Simulation summary

| formula | symmetry | case | theory | result |
|---|---|---|---|---|
| Mo₃Ag | P2/m | neutral molybdenum on the silver site (Mo_Ag), cell size N_atoms = 24 | r²SCAN | density of states within about 0.4 eV of the Fermi energy 0.676 states/eV per atom |
| Al₂NP | R3̄m | silicon-on-nitrogen substitution (Si_N), 1 in every 7 substituted | r²SCAN | density of states within about 0.4 eV of the Fermi energy 0.168 states/eV per atom |
| Ta2NbC2Si | I4mm | Mo substituting for Nb, 1 in 5 | BLYP | density of states within about 0.4 eV of the Fermi energy 0.375 states/eV per atom |
| Ti₂AlN MAX phase | - | - | r²SCAN | density of states within about 0.4 eV of the Fermi energy 0.427 states/eV per atom |
| Nb₃C₂I | P3̄m1 | neutral carbon monovacancy (V_C), cell size N_atoms = 24 | DFT-LDA | density of states within about 0.4 eV of the Fermi energy 0.437 states/eV per atom |
| Zr₂TiN₃ | P3̄m1 | tungsten-on-titanium substitution (W_Ti), 1 in every 4 substituted | GGA-PBEsol | density of states within about 0.4 eV of the Fermi energy 0.370 states/eV per atom |
| SrScIr₄ | F4̄3m | - | r²SCAN | density of states within about 0.4 eV of the Fermi energy 0.722 states/eV per atom |
| WCu | P4/mmm | under -3% of biaxial strain in the (001) plane | GGA-PBEsol | density of states within about 0.4 eV of the Fermi energy 0.597 states/eV per atom |
| orthorhombic PdSe2 | Pbca | neutral Pd vacancy, 24-atom cell | optB88-vdW | density of states within about 0.4 eV of the Fermi energy 0.590 states/eV per atom |
| TiZrN2 | R-3m | neutral N vacancy, 28-atom cell | PW91 | density of states within about 0.4 eV of the Fermi energy 0.408 states/eV per atom |
| ZrTiTaN₃ | P3m1 | hafnium-on-tantalum substitution (Hf_Ta), 1 in every 4 substituted | DFT-LDA | density of states within about 0.4 eV of the Fermi energy 0.371 states/eV per atom |
| ThFe₂ | Fd3̄m | hafnium-on-thorium substitution (Hf_Th), doped with 12.5% hafnium | GGA-PBEsol | density of states within about 0.4 eV of the Fermi energy 1.266 states/eV per atom; spin polarization P close to the Fermi level -45.20 %; net magnetic moment of the simulation cell (spin only) 23.24 μB; largest atomic spin magnetic moment 1.693 μB |
| titanium monosilicide | Cmmm | indium-on-silicon substitution (In_Si), +0.8% (010) epitaxial strain, dopant fraction 1/16 | GGA-PBE | density of states within about 0.4 eV of the Fermi energy 0.609 states/eV per atom |
| WMoAl10 | P312 | neutral Al vacancy (site 3 of 5), 48-atom cell | GGA-PBEsol | density of states within about 0.4 eV of the Fermi energy 0.252 states/eV per atom |
| Hf₂Ti₄C₃N₃ | Cm | iron-on-titanium substitution (Fe_Ti) (site 1 of 4), doped with 12.5% iron | GGA-PBEsol | density of states within about 0.4 eV of the Fermi energy 0.348 states/eV per atom |
| NiPtAl₁₄ | Cmmm | - | GGA-PBEsol | density of states within about 0.4 eV of the Fermi energy 0.356 states/eV per atom; modulus of rigidity (Hill average) 51.93 GPa; aggregate Young's modulus Y (VRH) 133.7 GPa; maximum phonon frequency at Γ (simulation cell) 387.4 cm-1; alloy formation enthalpy from the C2/m parent compounds NiAl₇ and PtAl₇ 1.487 meV/atom |